Formula & System & Method & Remark & Excess stress per face along the cell's 5.06 Å edge (positive if tensile) [N/m] & Excess stress per face perpendicular to the cell's 5.06 Å edge (positive if tensile) [N/m] & Magnitude of the shear excess stress per face along the cell's 5.06 Å edge [N/m] \\
\hline
free-standing (001) slab of tetragonal (P42/nmc) Hf$_{0.5}$Zr$_{0.5}$O$_2$ with 2 cation layers & indexed on a 3.6 × 3.6 × 5.2 Å cell, Hf and Zr in alternate planes, with 2 × (O replaced by 2 F) on each face per 26 Å² cell & r2SCAN+rVV10 & not checked against measurements; the film left that phase as it relaxed, and what it became depends on the search & 0.44 & -2.41 & 0.11 \\
free-standing (001) slab of polar orthorhombic (Pca21) ZrO$_2$ with 6 cation layers & polar axis c, with 3 H2O taken up on each face per 27 Å² cell, faces named by its polarization as cut & r2SCAN+rVV10 & not checked against measurements; the film left that phase as it relaxed, and what it became depends on the search & -5.73 & -6.71 & 0.07 \\